Simulation summary

formula, system, method, remark, "lower bound on the uptake rate on Ru(0001) relative to that on Ta2O5 at 150 °C, as log10", "lower bound on the uptake rate on Ru(0001) relative to that on Ta2O5 at 250 °C, as log10", "lower bound on the uptake rate on Ru(0001) relative to that on Ta2O5 at 350 °C, as log10", "upper bound of log_10(r_Ru(0001)/r_Ta2O5), r = uptake rate, at 150 °C", "upper bound of log_10(r_Ru(0001)/r_Ta2O5), r = uptake rate, at 250 °C", "upper bound of log_10(r_Ru(0001)/r_Ta2O5), r = uptake rate, at 350 °C"
"pair of bare Ru(0001) and, as its reference, amorphous Ta2O5 with 4.7 OH/nm²", "initial uptake of (1-ethyl-1,4-cyclohexadiene)(ethylbenzene)ruthenium with no inhibitor, 10 Pa precursor partial pressure", transition-state theory on rev-vdW-DF2//r2SCAN+rVV10 (no better than guessing on published processes), "this method missed its lab check on sticking probabilities; first steps on ideal surfaces, not a film's selectivity; one patch of a glass that a learned potential made; the limits are for a further step that takes 1 s or no time; the slab has a lower form; this approach missed its lab check on selectivity; uptake on Ru(0001) may be too high; uptake on Ta2O5 may be too low", 1.5, 2.5, 3.2, 13.2, 14.5, 15.3